Simulation summary

At the r²SCAN-D4//ωB97X-D3(BJ) level, the MoH2F + F channel of gas-phase MoH2F2 dissociation (remark: not checked against measurements; a ground state's spin is unsure) shows a BDE(0 K) of 5.45 eV.
According to transition-state theory on r²SCAN+rVV10, the reaction O-H* + Ru(EtCp)2 → O-Ru(EtCp)* + EtCpH (Ru(EtCp)2 = bis(ethylcyclopentadienyl)ruthenium) at a full inhibitor layer of hexamethyldisilazane (bound by SiMe3(NHSiMe3) + H* → SiC3H9* + SiC3H11N; 2.8 per nm²), less one molecule per cell, on a-SiO2 with an OH site density of 4.1 sites/nm² (1.45 nm² cell, gas at 10 Pa) (remark: not checked against measurements; one patch of a glass that a learned potential made; the slab has a lower form; with estimated vibrations) has an Ea(from adsorbed state, 250 °C) in the Arrhenius rate law of 2.27 eV, a log10 of the first-order pre-exponential factor for reaction of the adsorbed species in s⁻¹ at 250 °C of 11.1, a log k (base 10, k in s⁻¹) for the surface reaction from the adsorbed state at 250 °C of -10.8, a log10(k_−1/s⁻¹) for the reverse step at 250 °C of 5.6, a −kB d ln k_des/d(1/T) of the gaseous product at 250 °C of 1.17 eV and a log₁₀ of the Arrhenius prefactor for desorption of the gaseous reaction product, in s⁻¹, at 250 °C of 17.7.
At the transition-state theory on r²SCAN+rVV10 (no better than guessing on published processes) level, the initial uptake of HfCl4 after the inhibitor benzenethiol (100 Pa; a full layer wherever it stays) on bare W(110) as against amorphous SiO2 with 4.1 × 10¹⁴ OH/cm² (precursor at 10 Pa) (remark: this method missed its lab check on sticking probabilities; first steps on ideal surfaces, not a film's selectivity; one patch of a glass that a learned potential made; the limits are for a further step that takes 1 s or no time; the slab has a lower form; this approach missed its lab check on selectivity; uptake on W(110) may be too high) shows a lower limit of log_10[R_uptake(W(110))/R_uptake(SiO2)] at 150 °C of -3.7, a lower limit of log_10[R_uptake(W(110))/R_uptake(SiO2)] at 250 °C of -6.4, a lower limit of log_10[R_uptake(W(110))/R_uptake(SiO2)] at 350 °C of -8.2, an upper limit of the log10 uptake-rate ratio W(110)/SiO2 at 150 °C of 0.0, an upper limit of the log10 uptake-rate ratio W(110)/SiO2 at 250 °C of 0.0 and an upper limit of the log10 uptake-rate ratio W(110)/SiO2 at 350 °C of 0.0.
At the r²SCAN+rVV10 level, one Ni atom on free-standing monolayer 1H-WS2 with two neighbouring S vacancies in the upper face (at the transition state for passing through) shows a h above the central plane of the sheet of -0.62 Å, a Bader effective charge of Ni, positive for electron loss of 0.03 e, a Hirshfeld magnetic moment of Ni of 0.00 μ_B, a net spin moment of 0 μ_B, a shortest Ni–S interatomic distance of 2.08 Å and a shortest Ni–W interatomic distance of 2.19 Å.
At the PBE0-D3(BJ)//ωB97X-D3(BJ) level, the gas-phase dissociative ionization e⁻ + Y(iPr-fmd) → Y + iPr-fmd⁺ (rearranged) + 2 e⁻ (iPr-fmd: N,N'-diisopropylformamidinato) (remark: not checked against measurements; an atom's spin-orbit lowering may be too small) shows a 0 K thermochemical threshold energy of 10.19 eV.
At the harmonic transition-state theory on rev-vdW-DF2 level, the reaction HCl* → Cl* + H* on Al/Sc-terminated Al3Sc(111) precovered with 8.6 Cl per nm² (1.16 nm² cell) (remark: this method missed its lab check on clean surfaces' barriers) shows a log10 k_fwd (s⁻¹) at 200 °C of 8.8, a log10 k_fwd (s⁻¹) at 300 °C of 9.2, a log10 k_fwd (s⁻¹) at 400 °C of 9.6, a log10 of the backward rate constant in site⁻¹ s⁻¹ at 300 °C and unit coverages of -1.0 and a log₁₀ of the reaction probability per gas-surface collision at 300 °C, without blocking by the layer of -3.3.
At the r²SCAN with a full core hole level, an O atom (neighbours Ga at 1.81 Å (which has 4 O), In at 2.06 Å (6 O), In at 2.30 Å (6 O); 2.9 Å from the defect) at an O vacancy (charge 0; the missing O was bonded to 1 In and 2 Ga; nearest metals Ga at 1.6 Å, In at 2.2 Å, Ga at 3.1 Å, Ga at 3.7 Å and In at 3.8 Å) in amorphous indium-gallium oxide (1:1 In:Ga) (1 eV broadening, energy scale calibrated to ZnO's measured peak) (remark: such values missed their lab check; a learned potential made the glass) shows an O K-edge onset energy (σ = 0.25 Mb) of 531.54 eV, a centre of gravity of the oxygen K-edge X-ray absorption spectrum over 528–548 eV of 538.01 eV, a position of the 1st of 3 absorption peaks at the O K edge of 534.0 eV, an energy position of oxygen K-edge XANES peak 2 of 3 of 537.1 eV and an energy of the 3rd of 3 peaks in the O K-edge XAS spectrum of 545.3 eV.
According to r²SCAN+rVV10, a surface W atom (bonded to 10 W, and to Cl of the adsorbate; level with the adsorbate-free surface's top heavy atom; one of 2 alike) beside reacted AlMe2Cl (split into C2H6Al (on W) and Cl (on W)) on bare W(110) (coverage 0.88 per nm²) (remark: other products may be lower) has a minimum bond distance r_min(W–W) of 2.68 Å, a length of the longest tungsten–tungsten bond of 3.19 Å and a substrate–adsorbate bond distance d(W–Cl) of 2.56 Å.
According to r²SCAN, Al in bcc Mo at the Σ = 3 symmetric tilt boundary, GB plane (111), rotation axis [1-10] (most stable site, one solute atom per 0.69 nm²) has a shortest Al-Mo distance from the solute of 2.80 Å, an atoms-in-molecules (AIM) charge of the Al solute atom of 0.87 e and a site volume of the Al solute from Voronoi tessellation of 18.3 Å3.
According to a collision-limit estimate on PBE0-D3(BJ), the gas-phase reaction GaBr → Ga + Br (remark: not checked against measurements) has a log₁₀ of the upper-bound high-pressure-limit rate coefficient in s⁻¹ at 200 °C of -29.7, a log₁₀ of the upper-bound high-pressure-limit rate coefficient in s⁻¹ at 300 °C of -22.0 and a log₁₀ of the upper-bound high-pressure-limit rate coefficient in s⁻¹ at 400 °C of -16.5.
At the collision theory for hard spheres 5 Å across level, the vapor-phase conversion of TiBr4 and SiCl3 into TiBr3 and SiBrCl3 by an abstraction mechanism (remark: not checked against measurements; no saddle was found, and the real rate may be far lower; a second search found a slower path, over a saddle) shows an upper-bound log₁₀[k∞(100 °C)/(cm³ molec⁻¹ s⁻¹)] of -9.7, an upper-bound log₁₀[k∞(200 °C)/(cm³ molec⁻¹ s⁻¹)] of -9.6, an upper-bound log₁₀[k∞(300 °C)/(cm³ molec⁻¹ s⁻¹)] of -9.6 and an upper-bound log₁₀[k∞(400 °C)/(cm³ molec⁻¹ s⁻¹)] of -9.5.
According to r²SCAN+rVV10 with spin–orbit coupling, an adatom of Sb on free-standing monolayer GaS (remark: such values missed their lab check) has a (2+/+) defect level above the top of the valence band of -0.80 eV, a (2+/+) defect level below the bottom of the conduction band of 3.61 eV, an absolute (+2/+1) transition level (vacuum level = 0) of -7.29 eV, a (+/0) defect level above the top of the valence band of 1.04 eV, a donor ionization energy (+/0) of 1.76 eV and an absolute (+1/0) transition level (vacuum level = 0) of -5.45 eV.
At the HSE06 on r²SCAN geometries level, an O atom (bonded to 2 Ga and 2 Zn; 3.60 Å from the defect) at interstitial H (charge -1; as a hydroxyl; nearest metals Zn at 2.5 Å, In at 2.5 Å, In at 2.7 Å, Zn at 2.7 Å and Zn at 2.8 Å) in amorphous phase of InGaZnO4 (270 K/ps quench) (remark: such values missed their lab check; a learned potential made the glass; the structure isn't a minimum in HSE06; it may ionize in a larger cell; metals trap two of the electrons, and in HSE06 such forms are almost never as stable as charge +1; includes a lasting rearrangement of the glass) shows an electric quadrupole coupling constant C_Q of the O-17 nucleus of 2.65 MHz.
According to r²SCAN+rVV10 on rev-vdW-DF2 geometries, an ordered monolayer of the alkyne C10H18 (R-C≡CH → RCC* + ½ H2, R = octyl) on clean Cu(100) (3.94 molecules per nm², 1 per cell) (remark: not checked against measurements) has a reaction energy per molecule relative to the uncoated surface and gas-phase molecules (negative = favorable) of -2.05 eV and a bare-substrate work function of 4.69 eV.
According to rev-vdW-DF2, the reaction SiHN(C(CH3)(NCH(CH3)2))(CH(CH3)2)* → SiN(C(CH3)(NCH(CH3)2))(CH(CH3)2)* + H* on Co/Si-terminated CoSi2(110) (remark: this method missed its lab check; the saddle has no imaginary mode on a rigid slab; the surface itself rearranges) has a forward activation barrier from the adsorbed reactant of 0.63 eV.
According to r²SCAN with a full core hole, an O atom (neighbours Ga at 1.83 Å (which has 4 O), Zn at 1.96 Å (5 O), In at 2.14 Å (5 O)) in In-Ga-Zn oxide (amorphous, 1:2:1 metal atomic ratio) (defect-free, quenched sample 3, 1 eV broadening, energy scale calibrated to ZnO's measured peak) (remark: not checked against measurements; a learned potential made the glass) has an O K-edge absorption cross section at the 1st of 4 peaks of 1.03 Mb, an oxygen K-edge photoabsorption cross section at peak 2 of 4 of 0.94 Mb, an O K-edge XANES peak cross-section (peak 3 of 4) of 0.75 Mb and an oxygen K-edge X-ray absorption cross section at peak 4 of 4 of 0.44 Mb.